First-principles data

Within HSE06 on r²SCAN geometries, an Al atom inserted into amorphous HfO₂ (charge +3, mean over cells) (remark: not checked against measurements; a learned potential made the glass; may be too low, as a lower state was found; a lower path may be missing) is found to have a diffusion barrier for 10 Å of travel starting at the global-minimum site of 3.81 eV. Within DFT (r2SCAN), an Rh atom inserted into amorphous SiO₂ (charge 0, mean over cells) (remark: not checked against measurements; a learned potential made the glass) is found to have a diffusion barrier for 10 Å of travel starting at the global-minimum site of 1.16 eV. an Ru atom added to borophosphosilicate glass (3 B : 2 P : 14 Si) (charge 0, mean over cells) was studied in DD-PBE0 on r²SCAN geometries (remark: not checked against measurements; the glass is a bond-switching model), where its diffusion barrier for 10 Å of travel starting at the global-minimum site equals 1.91 eV. an Co atom inserted into amorphous GeSe₂ (charge +1, mean over cells) was studied in DFT (r2SCAN) (remark: not checked against measurements; a learned potential made the glass; the guest binds to a flaw of the glass in some cells), where its diffusion barrier for 10 Å of travel starting at the global-minimum site equals 1.12 eV. Within DD-PBE0 on r²SCAN geometries, an extra Mo atom in organosilicate low-k glass (SiCOH) with one methyl group bonded to each Si (charge +1, mean over cells) (remark: not checked against measurements; the glass is a bond-switching model; a saddle is unconfirmed) is found to have a diffusion barrier for 10 Å of travel starting at the global-minimum site of 1.37 eV. Within r²SCAN+rVV10 on r²SCAN geometries, an interstitial K in fluorinated silica glass (SiOF) containing 7% F (charge +1, mean over cells) (remark: not checked against measurements; the glass is a bond-switching model) is found to have a diffusion barrier for 10 Å of travel starting at the global-minimum site of 0.97 eV. Within PBEsol on r²SCAN geometries, an Na atom added to borophosphosilicate glass (3 B : 2 P : 14 Si) (charge +1, mean over cells) (remark: not checked against measurements; the glass is a bond-switching model) is found to have a diffusion barrier for 10 Å of travel starting at the global-minimum site of 1.20 eV. an Cu atom inserted into amorphous SnO₂ (charge +1, mean over cells) was studied in r²SCAN+rVV10 on r²SCAN geometries (remark: not checked against measurements; a learned potential made the glass; charge or spin leaves the guest in some cells; an electronic state is unsure; may be too low, as a lower state was found), where its diffusion barrier for 10 Å of travel starting at the global-minimum site equals 2.46 eV. Within HSE06 on r²SCAN geometries, an Ru atom inserted into amorphous Ta₃N₅ (charge +2, mean over cells) (remark: not checked against measurements; a learned potential made the glass; an electronic state is unsure) is found to have a diffusion barrier for 10 Å of travel starting at the global-minimum site of 3.26 eV. Within PBEsol on r²SCAN geometries, an extra Cu atom in amorphous Si4O5N2 (charge +1, mean over cells) (remark: not checked against measurements; a learned potential made the glass) is found to have a diffusion barrier for 10 Å of travel starting at the global-minimum site of 1.90 eV. an extra Mg atom in amorphous Zr2Al2O7 (charge +2, mean over cells) was studied in PBEsol on r²SCAN geometries (remark: not checked against measurements; a learned potential made the glass), where its diffusion barrier for 10 Å of travel starting at the global-minimum site equals 2.46 eV. Within DD-PBE0 on r²SCAN geometries, an K atom inserted into amorphous Al₂O₃ (charge +1, mean over cells) (remark: not checked against measurements; a learned potential made the glass; a lower path may be missing) is found to have a diffusion barrier for 10 Å of travel starting at the global-minimum site of 4.05 eV. Within PBEsol on r²SCAN geometries, an extra Al atom in amorphous SiO2 (charge 0, mean over cells) (remark: not checked against measurements; a learned potential made the glass; a lower path may be missing; charge or spin leaves the guest in some cells) is found to have a diffusion barrier for 10 Å of travel starting at the global-minimum site of 2.22 eV. an interstitial Zn atom in a-SiC:H with 42% H (charge 0, mean over cells) was studied in r²SCAN+rVV10 on r²SCAN geometries (remark: not checked against measurements; the glass is a bond-switching model), where its diffusion barrier for 10 Å of travel starting at the global-minimum site equals 2.24 eV. an Cu atom inserted into amorphous Zn₂SiO₄ (charge +2, mean over cells) was studied in PBEsol on r²SCAN geometries (remark: not checked against measurements; a learned potential made the glass; a lower path may be missing), where its diffusion barrier for 10 Å of travel starting at the global-minimum site equals 2.02 eV. Within DFT (r2SCAN), an Cu atom inserted into amorphous ZrO₂ (charge +2, mean over cells) (remark: not checked against measurements; a learned potential made the glass) is found to have a diffusion barrier for 10 Å of travel starting at the global-minimum site of 2.74 eV. an Ir atom inserted into amorphous HfSiO₄ (charge 0, mean over cells) was studied in r²SCAN+rVV10 on r²SCAN geometries (remark: not checked against measurements; a learned potential made the glass), where its diffusion barrier for 10 Å of travel starting at the global-minimum site equals 2.26 eV. an extra Ru atom in amorphous HfSiO4 (charge 0, mean over cells) was studied in r²SCAN+rVV10 on r²SCAN geometries (remark: not checked against measurements; a learned potential made the glass; an electronic state is unsure), where its diffusion barrier for 10 Å of travel starting at the global-minimum site equals 1.69 eV. amorphous SiBCN with 8% H and one added Ga atom (charge +1, mean over cells) was studied in r²SCAN+rVV10 on r²SCAN geometries (remark: not checked against measurements; the glass is a bond-switching model; the guest binds to a flaw of the glass in some cells; may be too low, as a lower state was found; a lower path may be missing), where its diffusion barrier for 10 Å of travel starting at the global-minimum site equals 2.30 eV. Within DD-PBE0 on r²SCAN geometries, an Al atom inserted into amorphous HfSiO₄ (charge +3, mean over cells) (remark: not checked against measurements; a learned potential made the glass) is found to have a diffusion barrier for 10 Å of travel starting at the global-minimum site of 3.34 eV. an extra Na atom in hydrogenated amorphous silicon carbide (SiC:H) with 42% H (charge +1, mean over cells) was studied in HSE06 on r²SCAN geometries (remark: not checked against measurements; the glass is a bond-switching model), where its diffusion barrier for 10 Å of travel starting at the global-minimum site equals 0.73 eV. Within DFT (r2SCAN), an isolated Ru atom dissolved in a-SiOC (9% C, no H) (charge 0, mean over cells) (remark: not checked against measurements; the glass is a bond-switching model; an electronic state is unsure; a saddle is unconfirmed) is found to have a diffusion barrier for 10 Å of travel starting at the global-minimum site of 3.03 eV. Sn_i in CDO (SiCOH), CH3/Si = 2/3 (charge 0, mean over cells) was studied in r²SCAN+rVV10 on r²SCAN geometries (remark: not checked against measurements; the glass is a bond-switching model), where its diffusion barrier for 10 Å of travel starting at the global-minimum site equals 2.14 eV. Within HSE06 on r²SCAN geometries, an added Rh atom in a-SiN:H (H content 20 at.%) (charge +1, mean over cells) (remark: not checked against measurements; the glass is a bond-switching model; a lower path may be missing; a saddle is unconfirmed) is found to have a diffusion barrier for 10 Å of travel starting at the global-minimum site of 3.08 eV.